Calculated properties

* Zn3S2Se (space group I-4m2), -1% biaxial strain in the (001) plane: Stillinger-Weber (force field) volume 20.7 Å³/atom
* VFe (space group Pm-3m): DFT-LDA density of states within about 0.2 eV of the Fermi level 1.521 states/eV per atom, mean Fermi velocity 2.530 10⁵ m/s, spin polarisation near the Fermi level 54.98 %, largest spin moment on one atom 0.682 μB [observed: ordered moment = 0.91 μB (for Fe, ordered alloy, average Fe moment)]
* monoclinic TiTa2Nb2N5 (space group No. 12), +1% (010) biaxial strain: r²SCAN+SOC density of states within about 0.2 eV of the Fermi level 0.339 states/eV per atom
* orthorhombic GeSiCSn (space group No. 31), under uniaxial strain of -2% in the [001] direction: PBEsol+D3(BJ) energy relative to the unstrained cell 2.651 meV/atom, uniaxial stress, positive in tension -2.278 GPa